First-principles data

Compound	Method	Remark	Log10 of the forward rate constant in s⁻¹ (200 °C, per site at unit coverages)	Log10 of the forward rate constant in s⁻¹ (300 °C, per site at unit coverages)	Log10 of the forward rate constant in s⁻¹ (400 °C, per site at unit coverages)	Log10 of the backward rate constant in s⁻¹ (300 °C, per site at unit coverages)
Mo(CH2CHCHCH2)2* + O* -> Mo(CH2CHCHCH2)* + CH2CHCH(CH2)O* on Mo (110)	harmonic transition-state theory on r2SCAN+rVV10//rev-vdW-DF2	the same calculation in rev-vdW-DF2 missed its lab check on barriers; a lower path, on which other bonds change too, may exist; the barrier may be too low, as DFT didn't follow the whole path; the barrier may be far too high, as the path may not begin at the reactant's lowest pose	-20.2	-14.3	-10.1	2.6